Computed values

Crystal & Symmetry & System & Functional & Remark & Result \\
\hline
GaAlNAs & P3m1 & - & GGA-PBE & - & average DOS within approximately ±0.2 eV of the Fermi level 0.141 states/eV per atom \\
dhcp Al(0001) & P6$_3$/mmc & 16.5 Å film & GGA-PBEsol & - & average DOS within approximately ±0.2 eV of the Fermi level 0.424 states/eV per atom \\
Heusler MnCo$_2$Ge(110) & - & 4.0 Å film & GGA-PBE & - & average DOS within approximately ±0.2 eV of the Fermi level 1.048 states/eV per atom; degree of spin polarisation around E$_F$ 7.93 %; maximum spin magnetic moment on a single atom 3.264 μB \\
Ag$_2$CuIn(11$\bar{2}$0) & P3m1 & 8.9 Å film & r²SCAN & doubtful & average DOS within approximately ±0.2 eV of the Fermi level 0.396 states/eV per atom \\
TiNb2Al9 & C2/m & (100) surface, 20.4 Å film & GGA-PBE & - & average DOS within approximately ±0.2 eV of the Fermi level 0.429 states/eV per atom \\
WRh$_3$(0001) & P6$_3$/mmc & 4.3 Å film & BLYP & - & average DOS within approximately ±0.2 eV of the Fermi level 1.313 states/eV per atom \\
CoNiSi$_4$ & - & film with its surfaces parallel to the (100) planes, about 8 Å thick ({110} on the underlying cubic axes), with Pt for the outermost Co & DFT-LDA & - & average DOS within approximately ±0.2 eV of the Fermi level 0.150 states/eV per atom \\
HfWO$_4$(100) & I$\bar{4}$m2 & 4.0 Å film & vdW-DF-cx & - & average DOS within approximately ±0.2 eV of the Fermi level 0.548 states/eV per atom \\
Pd$_3$Ni(001) & C2/c & 8.8 Å film & r²SCAN & - & average DOS within approximately ±0.2 eV of the Fermi level 0.928 states/eV per atom; degree of spin polarisation around E$_F$ -58.27 %; maximum spin magnetic moment on a single atom 1.188 μB \\
Ag$_3$Al$_4$(100) & C2/m & 17.2 Å film & WC & - & average DOS within approximately ±0.2 eV of the Fermi level 0.408 states/eV per atom \\
Co2NiSi6 & Immm & (100) surface, 5.6 Å film & GGA-PBEsol & - & average DOS within approximately ±0.2 eV of the Fermi level 0.494 states/eV per atom \\
PtSn$_4$(110) & Ccce & 11.2 Å film & GGA-PBEsol & - & average DOS within approximately ±0.2 eV of the Fermi level 0.450 states/eV per atom \\
Heusler TiRu$_2$Al(110) & Fm$\bar{3}$m & 6.4 Å film & GGA-PBEsol & - & average DOS within approximately ±0.2 eV of the Fermi level 0.663 states/eV per atom \\
NiCu$_5$ & P4/mmm & - & rSCAN & - & average DOS within approximately ±0.2 eV of the Fermi level 0.421 states/eV per atom \\
AgFeAs(001) & P4/nmm & 6.1 Å film & GGA-PBEsol & doubtful & average DOS within approximately ±0.2 eV of the Fermi level 0.575 states/eV per atom \\
PdTeSe(11$\bar{2}$0) & P3m1 & 9.7 Å film & GGA-PBE & - & average DOS within approximately ±0.2 eV of the Fermi level 0.317 states/eV per atom \\
Pt$_3$Au$_2$Cu(100) & C2/m & 4.3 Å film & GGA-PBE & doubtful & average DOS within approximately ±0.2 eV of the Fermi level 0.987 states/eV per atom \\
RbC$_8$ & P6/mmm & - & PW91 & - & average DOS within approximately ±0.2 eV of the Fermi level 0.224 states/eV per atom \\
Ti$_2$MnCo & P4/mmm & - & r²SCAN & doubtful & average DOS within approximately ±0.2 eV of the Fermi level 0.389 states/eV per atom; degree of spin polarisation around E$_F$ 26.24 % \\
RhCo & P-6m2 & - & GGA-PBE & - & average DOS within approximately ±0.2 eV of the Fermi level 1.123 states/eV per atom; average band velocity magnitude at E$_F$ 3.548 10⁵ m/s; degree of spin polarisation around E$_F$ -21.23 %; polycrystalline shear modulus in the Voigt-Reuss-Hill approximation 110.7 GPa; Young's modulus (Voigt–Reuss–Hill average) 283.6 GPa; stiffness matrix element C11 382.6 GPa \\
PdTa$_2$S$_3$Se$_3$ & Cm & two-dimensional (2D) nanosheet, 2 layers & DFT-LDA & - & average DOS within approximately ±0.2 eV of the Fermi level 0.147 states/eV per atom \\
Ni2GeSi & Pmn21 & (010) surface, 5.3 Å film & GGA-PBE & - & average DOS within approximately ±0.2 eV of the Fermi level 0.639 states/eV per atom \\
Ca2N & - & (11-20) film, about 9 Å thick, with Mg for the outermost Ca & GGA-PBEsol & - & average DOS within approximately ±0.2 eV of the Fermi level 0.359 states/eV per atom \\
hcp Co(10$\bar{1}$0) & P6$_3$/mmc & 13.0 Å film & GGA-PBEsol & - & average DOS within approximately ±0.2 eV of the Fermi level 0.935 states/eV per atom; degree of spin polarisation around E$_F$ -67.12 %; maximum spin magnetic moment on a single atom 1.786 μB \\
NiAs-type IrSn(11$\bar{2}$0) & - & 8.1 Å film & GGA-PBEsol & doubtful & average DOS within approximately ±0.2 eV of the Fermi level 0.664 states/eV per atom \\
TiNbMo$_2$(010) & Imm2 & 6.7 Å film & GGA-PBE & - & average DOS within approximately ±0.2 eV of the Fermi level 1.367 states/eV per atom \\
HfZrSe2Te2 & Pm & sheet, 2 layers & GGA-PBE & doubtful: the k-mesh, or the interpolation on it, may be too coarse & average DOS within approximately ±0.2 eV of the Fermi level 0.201 states/eV per atom \\
L12 TaCo3 & Pm-3m & - & GGA-PBE & - & average DOS within approximately ±0.2 eV of the Fermi level 0.915 states/eV per atom; average band velocity magnitude at E$_F$ 2.649 10⁵ m/s \\
RbMoRuAs$_2$(100) & I$\bar{4}$m2 & 3.9 Å film & GGA-PBEsol & - & average DOS within approximately ±0.2 eV of the Fermi level 1.020 states/eV per atom \\
RuAs & Pnma & (001) surface, 9.5 Å film & DFT-LDA & - & average DOS within approximately ±0.2 eV of the Fermi level 0.769 states/eV per atom \\
vulcanite (CuTe) & Pmmn & two-dimensional (2D) nanosheet, 1 layer & revPBE+D3(BJ) & - & average DOS within approximately ±0.2 eV of the Fermi level 0.327 states/eV per atom \\
Li2BaSi & Pmmn & - & PW91 & - & average DOS within approximately ±0.2 eV of the Fermi level 0.116 states/eV per atom \\